Computed values

Crystal & Space group & System & Method & Remark & Result \\
\hline
AlN(0001) with three NH$_2$ and one NH$_3$ per four surface Al atoms & - & Hf(NO3)4 adsorbed, surface cell area 1.00 nm² & transition-state theory on HSE06-D3(BJ)//r2SCAN+rVV10 & not checked against measurements; the adsorbed molecule has a nearly broken bond; the polar slab has an unscreened field & Arrhenius activation energy of molecular desorption at 250 °C 0.71 eV; base-10 logarithm of the rate constant for desorption of the intact molecule in s⁻¹ at 150 °C 11.4; base-10 logarithm of the rate constant for desorption of the intact molecule in s⁻¹ at 250 °C 13.0 \\
magnesium-doped HfO$_2$ in the polar Pca2_1 phase, Mg on 3.12% of cation sites with compensating V_O on 1.56% of O sites & - & (111) film, +3% biaxial strain, Hf$_{31}$MgO$_{63}$ SQS cell, homogeneous polarization switching with polar and spacer layers interchanged & r2SCAN+rVV10 & not checked against measurements; another path to the same state is lower & ferroelectric switching energy barrier 46.1 meV per formula unit \\
GeAsSe & Pnna & interstitial H & HSE06 & a lower state may be missing & (+/−) defect level above the top of the valence band 1.71 eV; (+/−) defect level below the bottom of the conduction band 0.60 eV \\
gas-phase ion-pair formation e⁻ + [LiH]2 → LiH⁺ (as loosely held pieces) + LiH⁻ + e⁻ & - & - & PBE0-D3(BJ)//ωB97X-D3(BJ) & not checked against measurements & 0 K thermochemical threshold energy 9.18 eV \\
hydrogenated amorphous silicon nitride (SiN:H) with 20% H (modelled as Si44N62H26) & - & one CH4 molecule, at one cell's bottleneck, in a ring of 6 Si and 6 N atoms, centred 0.89 Å from the nearest atom of the undisturbed glass, closest contact H to N 1.86 Å, at the transition state & r2SCAN+rVV10 & the glass is a bond-switching model & highest harmonic frequency of the guest (host atoms fixed) 3410 cm⁻¹; 2nd highest harmonic frequency of the guest (host atoms fixed) 3310 cm⁻¹; harmonic vibrational frequency of the guest's 3rd highest mode with the glass atoms frozen 3090 cm⁻¹; 4th highest harmonic vibrational wavenumber of the guest in the rigid glass 2920 cm⁻¹; 5th highest harmonic vibrational wavenumber of the guest in the rigid glass 1490 cm⁻¹; 6th highest harmonic vibrational wavenumber of the guest in the rigid glass 1480 cm⁻¹ \\
Ru_Sc in ScSi(010) (Sc-terminated, top-plane site) & - & axes c < a < b & r2SCAN+rVV10 on rescaled rev-vdW-DF2 geometries & the same calculation in rev-vdW-DF2 missed its lab check on pure metals & substitution energy of Ru for Sc relative to bulk Ru and bulk Sc 1.45 eV \\
Si(111), with one H on each top Si atom & - & etch step (*Si)3SiH + I(g) → (*Si)3Si• + HI(g) (I• taking H), 1.15 nm² cell & r2SCAN+rVV10 & its k-points omit Γ, so the gap may be too wide & slab HOMO energy vs. vacuum before the reaction step -5.05 eV; slab LUMO energy vs. vacuum before the reaction step -3.62 eV; top of the slab's occupied states relative to vacuum at the end of the step, with any evolved gas removed -5.06 eV; lowest unoccupied energy level of the slab relative to vacuum after the reaction step and removal of any gaseous product -3.94 eV \\
BN(CH$_3$)$_2$ adsorbate on W(110) & - & - & rev-vdW-DF2 & - & net Bader charge of the adsorbate -0.58 e; work-function difference between the surface with and without the adsorbate, one adsorbate per 1.14 nm² -0.69 eV; wavenumber of the stiffest harmonic adsorbate mode 2999 cm⁻¹ \\
a 3-atom Au cluster on bare GaAs(110) & - & lowest form found, unreacted with the surface & rev-vdW-DF2 & the same calculation in r2SCAN+rVV10 missed its lab check & average adatom–adatom binding energy per atom of the cluster, isolated-adatom reference (positive = attractive) 0.52 eV; detachment energy of one atom to an isolated adatom 0.65 eV; energy per atom above the bulk-metal reference 0.61 eV; mean adsorption energy per atom relative to free atoms (positive = exothermic) 2.76 eV \\
O replacing N in the TiN(001) / a-ZrO$_2$ / TiN(001) stack & - & outermost electrode layer at interface 1, site coordinated by 5 Ti, 8.6×10¹³ cm⁻² & r2SCAN & one site in one model; not checked against measurements & E$_{form}$ (E$_F$ = electrode Fermi level, μ referenced to molecular O$_2$ and N$_2$) -2.21 eV \\
a-SiO$_2$ (4.1 OH/nm²) & - & reaction O-H* + Ti(NMe2)4 → O-Ti(NMe2)3* + HNMe2 (Ti(NMe2)4 = tetrakis(dimethylamido)titanium), surface cell area 1.45 nm², p = 10 Pa & transition-state theory on HSE06-D3(BJ)//r2SCAN+rVV10 & r2SCAN+rVV10 missed its lab check on sticking probabilities; a higher saddle may lie on the way; an unconfirmed saddle; one patch of a glass that a learned potential made; the saddle may be that of another motion; the slab has a lower form; with estimated vibrations & log10 of the site-normalized net reaction rate in s⁻¹ at 150 °C, with competing channels neglected 4.2; log10 of the site-normalized net reaction rate in s⁻¹ at 250 °C, with competing channels neglected 4.2; log10 of the site-normalized net reaction rate in s⁻¹ at 350 °C, with competing channels neglected 3.3; log10 of the site-normalized net reaction rate in s⁻¹ at 450 °C, with competing channels neglected 2.1 \\
interstitial O at a Σ17 61.9° (1 $\bar{5}$ 5)/($\bar{7}$ $\bar{1}$ 1) asymmetric GB in bcc Mo & - & MLIP stability rank 57/60 (rank 1 most stable), solute coverage 0.71 atoms/nm² & LAK + Landauer transport & the same calculation in r2SCAN missed its lab check on pure metals' clean boundaries & solute-induced increase in specific grain boundary resistance 0.026 fΩ m²; areal resistance 1.05 fΩ m²; average reflection probability R for electrons incident from the (1 $\bar{5}$ 5) grain 53.7 %; average reflection probability R for electrons incident from the ($\bar{7}$ $\bar{1}$ 1) grain 56.3 %; Landauer conductance per unit cross-sectional area 0.5237 ×10¹⁵ S/m² \\
H-terminated GaN(0001) & - & reaction Mg(C5H5)2(g) + H* → MgC5H5* + C5H6(g) (exchange with a surface group; the molecule's C atom bonds to the surface group's H atom, and the rest of the molecule stays on the surface) at a surface Ga atom, θ_H = 0.75 ML, cell area 1.05 nm² & r2SCAN+rVV10 & not checked against measurements; crowded by its periodic images; other bonds change too & activation energy with respect to the adsorbed reactant 1.40 eV; ΔE‡ measured from the infinitely separated reactants 0.34 eV; reverse barrier (from the adsorbed state) 0.70 eV \\
bare Ru(0001) & - & Si atom (bonded to 4 Cl) of intact adsorbed SiCl4, coverage 0.99 per nm² & RPBE ΔSCF on r2SCAN+rVV10 geometries & its lab check passed, but had no case like this; at best metastable, as a reacted form is lower & Si 2p3/2 core-level binding energy relative to E$_F$ (calibrated against one experimental peak) 103.02 eV \\
a-Al$_2$O$_3$ (7.2 OH/nm²) & - & reaction OH* + imidazole → N2C3H3* + H2O, surface cell area 1.11 nm², p = 10 Pa & transition-state theory on optB88-vdW//r2SCAN+rVV10 & r2SCAN+rVV10 missed its lab check on sticking probabilities; one patch of a glass that a learned potential made; other bonds change too; the slab has a lower form & k$_B$ T² d ln k/dT for the reaction from the adsorbed state at 250 °C 1.46 eV; log10 of the rate constant from the adsorbed state in s⁻¹ at 250 °C -2.3; log10 of the rate constant of the reverse reaction in s⁻¹ at 250 °C 12.6; base-10 logarithm of the reactive sticking coefficient, 250 °C -10.0 \\
monoclinic ZrO$_2$ & - & Se-on-O substitution, global-minimum configuration found for each charge state & HSE06 & not checked against measurements & formation energy change ΔE$_{form}$ at the VBM for defect charge +2 and a -1.5% hydrostatic change in cell volume 223 meV; formation energy change ΔE$_{form}$ at the VBM for defect charge +2 and a +1.5% hydrostatic change in cell volume -241 meV; strain-induced shift in formation energy under -2% in-plane biaxial strain on (001), q = +2, E$_F$ = E$_{VBM}$ 279 meV; strain-induced shift in formation energy under +2% in-plane biaxial strain on (001), q = +2, E$_F$ = E$_{VBM}$ -402 meV; strain-induced shift in formation energy for charge state q = +2 with E$_F$ at the valence band maximum, uniaxial stress along [100], ε = -1% 83 meV; strain-induced shift in formation energy for charge state q = +2 with E$_F$ at the valence band maximum, uniaxial stress along [100], ε = +1% -88 meV \\